Crystal	Symmetry	Theory	Result
triclinic CaY3Ti4O12	P1	r²SCAN+U	hole mass (along c) 3.5 m_e; hole mass (at 7° from [1−10]) 5.9 m_e; hole mass (at 10° from [110]) 13 m_e
triclinic V3TeBr4Cl3	P1	r²SCAN+U+rVV10	hole mass (at 13° from c) 3.6 m_e; hole mass (at 13° from the normal to the bc plane) 6.5 m_e; hole mass (at 11° from the normal to the ac plane) 21 m_e
monoclinic Ba6Ge2N	P21/c	DFT (r2SCAN)	hole mass (at 16° from the normal to the bc plane) 1.1 m_e; hole mass (along b) 2.1 m_e; hole mass (at 16° from c) 2.3 m_e
monoclinic Pb2UCl8	C2/m	r²SCAN+rVV10	hole mass (at 4° from c) 21 m_e
rhombohedral PuCl2F	R3m	r²SCAN+rVV10	hole mass (in the ab plane) 17 m_e
monoclinic Na3Co2PdO6	C2	r²SCAN+U	hole mass (along b) 18 m_e; hole mass (at 3° from a) 21 m_e; hole mass (at 3° from the normal to the ab plane) 45 m_e
monoclinic RhAs2O6	C2/m	DFT (r2SCAN)	hole mass (at 16° from the normal to the ab plane) 2.5 m_e; hole mass (along b) 4.4 m_e; hole mass (at 16° from a) 11 m_e
CaZnFe(AsO4)2(O2)	P-1	r²SCAN+U	hole mass (at 2° from a) 0.98 m_e; hole mass (at 14° from the normal to the ac plane) 9.8 m_e